At the Boltzmann equation in PET-MAD, on a structure that the potential relaxed and DFT didn't level, tetragonal Be₂SiS₄ in I4̄2m, #121 (temperature: 300) shows an average lattice thermal conductivity at room temperature from the Boltzmann transport equation with a machine-learned potential of 37.36 W m⁻¹ K⁻¹, a κph at room temperature along the most thermally conductive direction, from the BTE using a machine learning potential (MLP) of 47.53 W m⁻¹ K⁻¹, a κL along the lowest-κ direction at room temperature (MLIP, BTE) of 32.27 W m⁻¹ K⁻¹, a max/min LTC anisotropy at room temperature (MLIP-BTE) of 1.47, an isotopically pure mean κL at room temperature (MLIP, BTE) of 38.71 W m⁻¹ K⁻¹ and a MLIP-predicted mean relative line width of the phonon modes at room temperature from the Peierls-Boltzmann equation of 0.42 %.
According to r2SCAN, kyanite-type Al2GeO5 in P-1 has a magnetization M of 0.00 μB/atom.
At the r²SCAN+rVV10 level, monoclinic NaN₃ in C2/m, #12 shows a shear modulus μ of 13 GPa and an elastic modulus of 33 GPa.
At the r²SCAN+U level, Ni6SiO8 in Fm-3m shows a B0 of 195 GPa.
At the HSE06 level, trigonal Hf₃ScNi₃TlTe₈ in P3m1, #156 shows a computed band gap Eg of 0.00 eV.
At the HSE06 level, tetragonal In₂LiAsS₂ in I4̄m2, #119 shows an E_f of -0.80 eV/atom.
According to Boltzmann equation in r²SCAN, with Tl's mass set to 115, orthorhombic In₃TlS₃ in Pnnm, #58 (temperature: 300, mass of: Tl, mass: 115.0) has a coherence fraction κC/(κP + κC) at room temperature from r2SCAN BTE calculations with one element's mass modified of 10.61 %, a 4-phonon to total scattering rate ratio τ_4ph⁻¹/τ_tot⁻¹ for heat-carrying modes with one element's mass rescaled (phonon BTE, r2SCAN, 300 K) of 12.9 %, a mean free path Λ50 at which the normalized cumulative κ_lat reaches 0.5 (r²SCAN BTE, one element's mass modified, T = 300 K) of 26.8 nm, a κph,a (300 K, r2SCAN BTE, modified mass for one atomic species) of 0.58 W m⁻¹ K⁻¹, a κL along b at room temperature (r2SCAN, phonon BTE, modified mass for one element) of 1.01 W m⁻¹ K⁻¹ and a c-axis lattice thermal conductivity at room temperature from the Boltzmann transport equation in r2SCAN with the atomic mass of one element altered of 2.05 W m⁻¹ K⁻¹.
At the HSE06 level, monoclinic KBiC₂O₆ in P2₁, #4 shows a computed band gap Eg of 5.59 eV.
According to HSE06 with spin-orbit coupling, orthorhombic BiCdSrCs₂As in Pmc2₁, #26 has a CBM spin splitting (HSE06) of 83 meV, a coefficient of the k-linear term in the conduction-band-edge spin splitting calculated with HSE06 of 2.39 eV Å, a HSE06 Rashba fraction of the CBM spin texture of 70 %, a single-axis share of the spin texture at the conduction band minimum in HSE06 of 96 %, an overall proportion of CBM spin polarization along one axis from HSE06 of 95 % and a valence-band-edge valley splitting calculated with HSE06 of 0.000 meV.
At the r²SCAN+rVV10 level, trigonal PdCs₆H₂ in P3̄m1, #164 shows an average volume per atom of 65.9 Å3/atom.
At the r2SCAN level, tetragonal AlAgGe₂As₄ in I4̄, #82 (temperature: 300, grain: 50) shows a c-axis lattice thermal conductivity at room temperature from the Boltzmann transport equation with r2SCAN of 8.39 W m⁻¹ K⁻¹ and a fraction of bulk lattice thermal conductivity retained at a grain size of 50 nm at room temperature (r2SCAN) of 31 %.
According to r²SCAN+rVV10, orthorhombic Zn₃Au₂ in Fdd2, #43 has a mass per unit volume of 12.95 g/cm^3, a formation energy with respect to competing phases of 36 meV per atom, a cohesive energy of 2.71 eV/atom and a total DOS at the Fermi energy of 0.22 per eV per atom.
According to r²SCAN, of the electrons alone, at long wavelengths, orthorhombic MgLa₂O₄ in Cmce, #64 has an optical birefringence of 0.113 and a refraction index of 2.110.
According to r²SCAN+rVV10, SbB3N3 in P-3 has an average volume per atom of 13.8 Å3/atom.
According to PBEsol, hexagonal Sn₅Pt₄Sc in P6̄m2, #187 has an E_f of -0.66 eV/atom.
According to r2SCAN, monoclinic Ni₈Fe in C2/m, #12 has a shear modulus μ of 106 GPa and an elastic modulus of 273 GPa.